Calculated properties

| Formula | Symmetry | Case | Method | Remark | Result |
|---|---|---|---|---|---|
| two-atom system of uncharged C and Na in free space | - | lowest electronic state found, spin-unrestricted | scalar-relativistic r2SCAN | - | total spin squared ⟨S²⟩ at an interatomic distance of 0.3 Å 3.75; total spin squared ⟨S²⟩ at an interatomic distance of 0.35 Å 3.75; total spin squared ⟨S²⟩ at an interatomic distance of 0.4 Å 3.75; total spin squared ⟨S²⟩ at an interatomic distance of 0.45 Å 3.75; total spin squared ⟨S²⟩ at an interatomic distance of 0.5 Å 3.75; total spin squared ⟨S²⟩ at an interatomic distance of 0.6 Å 3.75 |
| adsorbed SiH4 on rutile GeO2(110) after fluorination to 5.6 terminal plus 5.6 bridging F per nm² | - | coverage 0.93 per nm², reacted: split into SiH2F2 (with F2 from the surface, unbound) and H2 (unbound), 2 Si-H bonds opened and 1 H-H bond formed | RPBE-D3//r2SCAN+rVV10 | not checked against measurements; electrons probably enter the slab's conduction band, so it's sensitive to the cell and method; depends on the slab's thickness; other products may be lower | reactive adsorption energy E_ads vs. gas-phase adsorbate (more negative = stronger binding) -1.13 eV |
| gaseous Sn(iPr)⁻ | - | triplet, anion of: isopropyltin | PBE0-D3(BJ)//ωB97X-D3(BJ) | the singlet is spin-contaminated, so the true gap is probably about twice this | electronic energy difference (singlet minus triplet) 0.22 eV |
| MnP-type NiSi | Pnma | As on Si's site next to a vacancy of Si, in the lowest form on its migration path | RPBE | not checked against measurements | algebraically smallest eigenvalue of Pij, the elastic dipole tensor (positive if the crystal expands) -4.4 eV; P2, elastic dipole tensor eigenvalue with P1 ≤ P2 ≤ P3 (positive for expansion) -2.0 eV; P1 (elastic dipole principal values ordered P1 ≥ P2 ≥ P3, positive for dilatation of the crystal) 2.5 eV |
| elementary step cyclo[CH2CH2CH2CH2CH]* → cyclo[CH2CH2CH2CHCH]* + H* on the Mo(321) surface | - | - | rev-vdW-DF2 | not checked against measurements | ΔE of reaction with adsorbates at infinite separation -0.41 eV |
| CHCHCHCHCH/Ru(10-11) adsorption system | - | - | rev-vdW-DF2 | this method missed its lab check | formation energy relative to CH4(g) and H2(g) 3.21 eV |
| polar o-HfO2 with 3.12% of the cations replaced by Mg and 1.56% of the O sites left vacant as compensation | - | (111) film at -2% biaxial strain, one quasi-random Hf31MgO63 cell | r2SCAN+rVV10 | - | mean net Bader charge of Mg 1.76 e; mean net Bader charge of Hf 2.72 e; mean net Bader charge of O -1.37 e |
| gaseous SiBr2⁺ | - | doublet, cation of: dibromosilylene | ωB97X-D3(BJ) | - | Si–Br distance (center to ligand) 2.117 Å; bond angle ∠(Br–Si–Br) 122 ° |
| oxidative attack of aqueous HO2⁻ on the In–P bond of the In(OH)2(H2O)–PH2 cluster model of InP | - | 3 further explicit waters, etchant at 1 mol/L, multistep oxidation | ωB97M-V/SMD//B3LYP-D4 | this method missed its lab check; includes the metal's uptake of water; the metal may hold too few waters | electronic energy of the fourth saddle point (In–P dissociation step) relative to the separated-reactant asymptote -389.3 kJ/mol; relative electronic energy of the product complex (separated reactants set to zero) -413.2 kJ/mol |
| gaseous Cr(PF3) | - | name: (trifluorophosphine)chromium | ωB97M-V//ωB97X-D3(BJ) | - | spin multiplicity of the ground state 7 |
| GaAs | - | arsenic vacancy, charge 0, spin 1/2, about Cs symmetry, nucleus: Ga with 3 As at 2.48 to 2.49 Å, with the most spin | r2SCAN on HSE06 geometries | this charge is never the stable one | atomic spin population (Voronoi partitioning) 0.397 electrons |
| amorphous In-Ga-Zn oxide (In:Ga:Zn = 1:1:2) | - | O atom (bonded to 2 In and 1 Zn at 1.92 to 2.08 Å), defect-free, quenched sample 3 | r2SCAN with semicore states | such values missed their lab check; a learned potential made the glass | C_Q(¹⁷O) 4.63 MHz |
| an extra Na atom in borophosphosilicate glass with three B and two P to 14 Si | - | charge +1, mean over cells' lowest sites | r²SCAN | this method missed its lab check; the glass is a bond-switching model | d_min(Na–X), X = any neighbouring atom 2.23 Å |
| amorphous In-Ga oxide (In:Ga = 1:1) | - | O atom (bonded to 1 In and 2 Ga; 3.54 Å from the defect) at an O vacancy (charge 0; the missing O was bonded to 1 In and 2 Ga; nearest metals Ga at 1.6 Å, In at 2.2 Å, Ga at 3.1 Å, Ga at 3.7 Å and In at 3.8 Å) | r²SCAN | not checked against measurements; a learned potential made the glass; with the core hole its sign may differ | O 1s binding energy shift without final-state effects, relative to the O average in the defect-free film 0.09 eV; ΔEB(O 1s, initial state) with respect to the same site in the defect-free cell 0.05 eV |
| Nb4CuSi | P4/mcc | r2SCAN structure | r2SCAN+SOC + Boltzmann transport with a constant mean free path | not checked against measurements | [ρ(B) − ρ(0)]/ρ(0) (orbital, B ⊥ J, mean of three axes, Bλ = 100 T nm) 3.2 %; [ρ(B) − ρ(0)]/ρ(0) (orbital, B ⊥ J, mean of three axes, Bλ = 1000 T nm) 60 %; relative resistivity change from orbital motion in a longitudinal magnetic field, averaged over three axes at Bℓ = 100 T nm 1.1 %; relative resistivity change from orbital motion in a longitudinal magnetic field, averaged over three axes at Bℓ = 1000 T nm 17 % |
| the gas-phase reaction Ti(N(CH3)2)2Cl2 → Ti(N(CH3)2)2Cl + Cl | - | - | a collision-limit estimate on PBE0-D3(BJ) with Lindemann falloff | not checked against measurements | log₁₀ kub (s⁻¹), upper bound at T = 300 °C and p(N2) = 100 Pa -22.5 |
| In-Ga-Zn oxide (amorphous, 1:2:1 metal atomic ratio) | - | O atom (bonded to 1 In and 2 Ga at 1.86 to 2.14 Å), defect-free, quenched sample 4 | r²SCAN | such values missed their lab check; a learned potential made the glass | C_Q(¹⁷O) 6.53 MHz; asymmetry ηQ of the quadrupole coupling tensor 0.08 |
| a stack of MoSe2, WSe2 and MoSe2 (bottom to top) in AbA CaC AcA stacking | - | sites lettered from the bottom, anions in capitals, strained to a common lattice | HSE06 on r2SCAN+rVV10 geometries | not checked against measurements | VB edge position at Γ relative to E_vac on the upper side -5.371 eV; proportion of the valence-band-edge state localised in layer 1 from the bottom 20 %; proportion of the valence-band-edge state localised in layer 2 from the bottom 65 %; proportion of the valence-band-edge state localised in layer 3 from the bottom 16 %; CBM energy at the K point referenced to the top-surface vacuum level -3.809 eV; layer 1 contribution to the CBM (layers counted from the bottom) 0.00 % |
| polar orthorhombic HfO2 (space group 29) with a cation-site Ti fraction of 6.25% | - | (001) film at -2% biaxial strain, one quasi-random Hf30Ti2O64 cell, uniform polarization reversal through the tetragonal structure | r2SCAN+rVV10 | not checked against measurements | polarization switching barrier 94.5 meV per formula unit; energy offset of the reversed-polarization state from the starting state, without dopant migration 2.1 meV per formula unit; half the switched polarization along c 61.6 μC/cm² |
| gas-phase reaction Rh(allyl)3 + H2 → Rh(allyl)2H + propene | - | - | transition-state theory on r2SCAN-D4//PBE0-D3(BJ) | not checked against measurements; oxidative addition wasn't searched | log10(k′/s⁻¹), with k′ the pseudo-first-order rate constant at 100 Pa co-reactant and 200 °C -6.3; log10(k′/s⁻¹), with k′ the pseudo-first-order rate constant at 100 Pa co-reactant and 300 °C -4.5; log10(k′/s⁻¹), with k′ the pseudo-first-order rate constant at 100 Pa co-reactant and 400 °C -3.3 |
| reaction BC* → B* + C* on Si-terminated C54-TiSi2(111) | - | - | optB88-vdW//rev-vdW-DF2 | not checked against measurements; the surface itself rearranges | ΔE of reaction with adsorbates at infinite separation 0.32 eV |
| Si3N4(10-11) surface | P6_3/m | β-Si3N4-type structure, 15.9 Å slab, relaxed in the 1×1 cell, cut between atomic planes 0.26 Å apart, with N outermost on both sides, for the N atom 0.80 Å below the outermost atom | r²SCAN | may depend on the slab's thickness | outward displacement from the ideal bulk position 0.18 Å; lateral displacement relative to the bulk-terminated position 0.13 Å; Bader charge -2.28 e; minimum N-Si distance 1.679 Å |
| monoclinic HfO2 | - | carbon–carbon defect pair (C_O–C_O), in its lowest form at each charge | HSE | the supercell may bias an open shell's anisotropy; not checked against measurements | slope of defect formation energy vs. (001) biaxial tensile strain, charge state +1, Fermi level at VBM -61 meV/%; formation energy change per unit tensile strain under [100] uniaxial stress, q = +1, EF at the valence band maximum -43 meV/% |
| gas-phase dissociative ionization e⁻ + GaCl3(NCMe) → GaCl3 + MeCN⁺ + 2 e⁻ | - | NCMe: acetonitrile | B2GP-PLYP-D3(BJ)//ωB97X-D3(BJ) | not checked against measurements | thermochemical onset at 0 K 13.03 eV |